{"formula": "orthorhombic GeSnO4", "sg": "Cmmm, orthorhombic", "case": "+3% uniaxial strain along [010]", "xc": "rigid-ion Morse (force field)", "energy relative to the unstrained cell [meV/atom]": 12.51, "uniaxial stress, positive in tension [GPa]": 12.13}
{"formula": "monoclinic CaHfTa2O8", "sg": "P2, monoclinic", "xc": "DFT (PBE)", "density [g/cm³]": 7.720, "mean distance to the nearest neighbour [Å]": 1.983, "lattice constant a [Å]": 4.962, "lattice constant b [Å]": 5.845, "lattice constant c [Å]": 5.259, "β of the conventional cell [°]": 92.28}
{"formula": "Li3Ti8O16", "sg": "P-4m2", "xc": "DFT (r2SCAN)", "theoretical band gap [eV]": 0.00}
{"formula": "LuScFe4O8", "sg": "C2/m", "xc": "DFT (r2SCAN)", "remark": "not the ground state", "density of states within about 0.4 eV of the Fermi level [states/eV per atom]": 0.330, "spin polarisation near the Fermi level [%]": -100, "largest spin moment on one atom [μB]": 3.628}
{"formula": "NiBr2", "sg": "R-3m", "case": "+2.4% biaxial strain in the (0001) plane", "xc": "PBE+D3(BJ)", "magnetic moment [μB/atom]": 0.67}
{"formula": "hexagonal MnCoSi", "sg": "P63/mmc, hexagonal", "xc": "optB86b-vdW", "density of states within about 0.2 eV of the Fermi level [states/eV per atom]": 0.814, "spin polarisation near the Fermi level [%]": -21.61, "largest spin moment on one atom [μB]": 2.122, "experiment": "MnCoSi (TiNiSi type, Pnma): ordered moment 3 μB (for Mn, approximate)"}
{"formula": "VPt3Se8", "sg": "P-3m1", "case": "-2% uniaxial strain along [1-100]", "xc": "PBE+D3(BJ)", "density of states within about 0.4 eV of the Fermi level [states/eV per atom]": 0.383, "spin polarisation near the Fermi level [%]": 42.28, "largest spin moment on one atom [μB]": 1.560, "energy relative to the unstrained cell [meV/atom]": 2.709, "uniaxial stress, positive in tension [GPa]": -2.038}
{"formula": "rhombohedral Mg2TiSiO6", "sg": "R3, rhombohedral", "case": "-1.2% uniaxial strain along [11-20]", "xc": "DFT (PBEsol)", "remark": "doubtful", "electron effective mass [m_e]": 4.63}
{"formula": "TaCrN2", "sg": "Pmm2", "xc": "DFT (PBE)", "density of states within about 0.2 eV of the Fermi level [states/eV per atom]": 0.485, "mean Fermi velocity [10⁵ m/s]": 2.427}
{"formula": "HfGe2SiO8", "sg": "Cmmm", "xc": "MACE-MPA-0+D3(BJ) (machine-learned potential)", "remark": "without LO-TO splitting", "highest zone-center phonon [cm-1]": 874}
{"formula": "layered lithium cobalt dioxide", "xc": "HSE03", "theoretical smallest direct gap [eV]": 4.007}
{"formula": "tetragonal Cr2Tl", "sg": "I4/mmm, tetragonal", "case": "+0.5% uniaxial strain along [001]", "xc": "DFT (PBE)", "volume [Å³/atom]": 15.3}
{"formula": "rhombohedral GaAlO3", "sg": "R3m, rhombohedral", "case": "-2% uniaxial strain along [1-100]", "xc": "PBE+D3(BJ)", "mean transverse strain [%]": 1.025}
{"formula": "hexagonal Ag3Cu3Sn2", "sg": "P-6m2, hexagonal", "case": "-1.2% uniaxial strain along [1-100]", "xc": "DFT (PBEsol)", "density of states within about 0.2 eV of the Fermi level [states/eV per atom]": 0.264, "energy relative to the unstrained cell [meV/atom]": 0.754, "uniaxial stress, positive in tension [GPa]": -1.088}
{"formula": "trigonal BiSbTe2", "sg": "P3m1, trigonal", "xc": "vdW-DF-cx", "theoretical band gap [eV]": 0.00}
{"formula": "orthorhombic Ga6SbBi5", "sg": "Pmm2, orthorhombic", "case": "+2.4% uniaxial strain along [100]", "xc": "MACE-MPA-0 (machine-learned potential)", "volume [Å³/atom]": 32.4}
{"formula": "monoclinic NaGeVO5", "sg": "C2/c, monoclinic", "xc": "DFT (r2SCAN)", "magnetic moment [μB/atom]": 0.00}
{"formula": "Ga2TeSe", "sg": "P63mc", "xc": "PBE+D3(BJ)", "bulk modulus [GPa]": 29}
{"formula": "orthorhombic FeRhPtAl", "sg": "Pmmm, orthorhombic", "case": "at 4.5 GPa", "xc": "optB88-vdW", "magnetic moment [μB/atom]": 0.95}
{"formula": "cubic MgCd2", "sg": "Fd-3m, cubic", "xc": "DFT (PBE)", "density [g/cm³]": 6.025, "mean distance to the nearest neighbour [Å]": 3.062, "lattice constant a [Å]": 8.190, "mean distance from the Cd site to its 6 nearest neighbours [Å]": 2.896}
{"formula": "Au2ZnSiS4", "sg": "I-42m", "case": "at 4 GPa", "xc": "DFT (r2SCAN)", "change in volume [%]": -4.448}
{"formula": "orthorhombic TiVO4", "sg": "Pmc21, orthorhombic", "xc": "DFT (PBE)", "density of states within about 0.4 eV of the Fermi level [states/eV per atom]": 0.225, "spin polarisation near the Fermi level [%]": 71.26, "largest spin moment on one atom [μB]": 0.970}
{"formula": "cubic Ba2GaTaO6", "sg": "Fm-3m, cubic", "xc": "LAK", "theoretical band gap [eV]": 4.55}
{"formula": "rhombohedral TiVSi", "sg": "R3m, rhombohedral", "case": "at 6 GPa", "xc": "DFT (PBEsol)", "change in volume [%]": -3.959}